First-principles data

Within RPBE//rev-vdW-DF2, the reaction Ni(Me-amd)* → Ni* + Me-amd* on Si-terminated NiSi2(111) precovered with 15.6 Ni per nm² (1.15 nm² cell, Me-amd: N,N'-dimethylacetamidinate) (remark: the saddle has no imaginary mode on a rigid slab; the clean surface was searched harder than the layer) is found to have a coverage-induced shift of the transition-state energy from its clean-surface value, both relative to the gas phase of 0.52 eV.
Sb diffusing by the vacancy mechanism in AlSc (space group Pm3̄m) (Al-site substitutional–vacancy pair, vacancy also on the Al site) was studied in RPBE on r2SCAN geometries (remark: the same calculation in r2SCAN missed its lab check; the whole cell distorts, so it may depend on the cell's size; an upper bound), where its Ea for diffusion at constant cv equals 2.04 eV.
S dopant on the C sublattice at the Si core of the 90° Shockley partial on the basal plane in silicon carbide (space group P6₃mc) (4H polytype, Burgers vector 1/3⟨1-100⟩, line along ⟨11-20⟩, glide plane (0001), core structure: glide set, with the single-period reconstruction, one defect per 12.3 Å of line) was studied in DFT (r2SCAN), where its nearest-neighbor distance of S at the dislocation core, charge state +2 equals 2.21 angstrom, its Löwdin Q(S), core site, charge state +2 equals -0.08 e, its distance r from the core center, most stable site, charge state +2 equals 2.4 angstrom and its excess Voronoi volume, in the undecorated dislocation core, of the lowest-energy site for defect charge +2 equals 12.9 %.
Within hybrid DFT (HSE06), O interstitial defect in amorphous In₂O₃ (remark: a learned potential made the glass; not checked against measurements, and a related check on crystals missed) is found to have a site-to-site variation (standard deviation) of the 0/-2 defect level of 0.21 eV and a SD over sites of the (0/-2) CTL above the VBM of 0.26 eV.
Within DFT (r2SCAN), In on P's site in zinc-blende InP (space group F-43m) (net spin 3 μB at charge +1 and 2 μB at charge 0) (remark: such values missed their lab check) is found to have an E_rel (q = +1, from the q = 0 geometry) of 0.22 eV, an electron–phonon coupling strength (Huang–Rhys factor) in charge state +1, from the geometry of charge state 0 of 15, an effective vibrational energy ħΩ of the charge +1 state along the +1/0 configuration coordinate of 13 meV, an E_rel (q = 0, from the q = +1 geometry) of 0.24 eV, an electron–phonon coupling strength (Huang–Rhys factor) in charge state 0, from the geometry of charge state +1 of 15 and an effective vibrational energy ħΩ of the charge 0 state along the +1/0 configuration coordinate of 15 meV.
Within DFT (PBEsol), vanadium in an interstitial position in rutile germanium dioxide (at the energy minimum of the migration path) (remark: not checked against measurements) is found to have a relaxation volume in charge state +3 with the Fermi level at the valence band maximum of 19.9 Å^3 and a relaxation volume for q = +3, EF at the CBM of 44.6 Å^3.
An O atom (bonded to 3 In; to 4 In without the defect; 1.77 Å from the defect) at an O vacancy (charge +2; the missing O was bonded to 2 In and 1 Ga; nearest metals Ga at 2.1 Å, In at 2.4 Å, In at 2.4 Å, Zn at 2.9 Å and In at 3.5 Å) in amorphous In-Ga-Zn-O (In:Ga:Zn = 10:1:1) was studied in DFT (r2SCAN) (remark: not checked against measurements; a learned potential made the glass; without the cell's charged background, about 0.2 eV higher per unit of positive charge; with the core hole its sign may differ), where its O 1s XPS binding energy shift (initial-state approximation) referenced to the mean of all O sites in the defect-free film equals -0.24 eV and its initial-state ΔBE(O 1s) vs. the same atom without the defect equals 0.28 eV.
Within hybrid DFT (HSE06), Pb on As's site in As2Se3 (space group C2/m) (on the 4i site with 3 Se neighbours at a mean 2.47 Å) (remark: this method missed its lab check) is found to have a q_max (stable charge states) of 0.00 e and a lower limit of the stable charge states of -1 e.
Within optB88-vdW//rev-vdW-DF2, Rh(MeCp)(chd) adsorbed on Rh(211) precovered with 1.7 (MeCp) per nm² (1.78 nm² cell, chd: 1,3-cyclohexadiene) (remark: the same calculation in rev-vdW-DF2 missed its lab check on clean surfaces; an adsorbed state may be short-lived; the layer has a lower arrangement that the search missed) is found to have an E_ads (negative if bound) of -2.73 eV.
A defect pair of an Y dopant on an Al site and a Sc dopant on an Al site (Y_{Al}–Sc_{Al}) in w-aluminum nitride (most stable configuration of each charge state) was studied in HSEsol (remark: the pair may not be bound; not checked against measurements), where its algebraically smallest eigenvalue of Pij, the elastic dipole tensor, in the +1 charge state with EF at the valence-band edge (positive if the crystal expands) equals 22.4 eV, its second-largest principal value of the elastic dipole tensor Pij at q = +1 with the Fermi level at the valence band edge (positive sign for expansion) equals 24.9 eV and its maximum principal elastic dipole, charge +1, EF − E_VBM = 0 (positive for expansion) equals 27.3 eV.
Sc(MeCp)3 adsorbed on Sc/Si-terminated ScSi(010) (axes c < a < b) was studied in RPBE//rev-vdW-DF2 (remark: the same calculation in rev-vdW-DF2 missed its lab check; an adsorbed state has a lower form, perhaps behind a barrier), where its E_ads (negative if bound) equals 0.00 eV and its formation energy w.r.t. Sc(s) + CH₄(g) + H₂(g) equals 19.22 eV.
Within r2SCAN molecular dynamics, one impact of a neutral 25 eV Ar atom on Ge(100)-(2×1), with one Cl on each dimer atom (incident along the normal, on a line that passes 0.90 Å from Cl 2.0 Å above the top and 0.65 Å from Ge at the top, slab at 0 K) (remark: one trajectory, not a mean) is found to have a maximum depth d_max of Ar below the topmost host atom (negative above it) of -1.05 angstrom, a distance of closest approach between the projectile and any Cl atom of 1.71 angstrom, a distance of closest approach between the projectile and any Ge atom of 1.97 angstrom, an energy of the most energetic Ge recoil in the target of 3.00 eV and an energy of the most energetic Cl recoil in the target of 13.51 eV.